PBEsol run on D019 Al3Y (remark: not checked against measurements) finished: electron-phonon coupling constant λ = 0.296, transport electron-phonon coupling constant λ_tr (along a) = 0.295, transport electron-phonon coupling constant λ_tr (along c) = 0.317, logarithmic average phonon energy ω_log = 21.9 meV
HSE06 run on 4H-SiC (space group P63mc), Li on Si's site, 4H polytype, quasi-cubic (k) Si site, neutral, 3 unpaired electrons (remark: from a small supercell, whose images affect the defect strongly) finished: on-site force constant of Li (softest direction) = 3.9 eV/Å², on-site force constant of Li (intermediate direction) = 5.2 eV/Å², on-site force constant of Li (stiffest direction) = 5.4 eV/Å²
r²SCAN ΔSCF on r²SCAN+rVV10 geometries run on fluorinated monoclinic HfO2(-111) with a surface F density of 18.3 × 10¹⁴ cm⁻², surface Hf atom (bonded to 4 F and 4 O; 2.2 Å below the adsorbate-free surface's top heavy atom) beside reacted AlMe3 (split into CH3Al (on F) and C2H6 (with no bond to the surface)), areal coverage of 0.76 per square nanometer (remark: its lab check passed, but had no case like this; the surface is metastable, as it has a lower form; other products may be lower; less sure for a transition metal in a compound) finished: initial-state part of the Hf 4f7/2 shift (relative to the substrate's own line) = 0.81 eV
PBEsol run on Ga-doped polar orthorhombic Hf0.5Zr0.5O2 (Pca2₁) with Ga on 6.25% of cation sites and charge-compensating vacancies on 1.56% of O sites, (111) thin film, in-plane biaxial strain -1%, one Hf15Zr15Ga2O63 quasirandom supercell, homogeneous ferroelectric switching with the path passing through the tetragonal polymorph (remark: not checked against measurements; the tetragonal structure is distorted) finished: switching barrier = 40.3 meV per formula unit, energy of the reversed state relative to the start, with the dopants left in place = 31.1 meV per formula unit, spontaneous polarization (half the charge switched along c) = 46.3 μC/cm²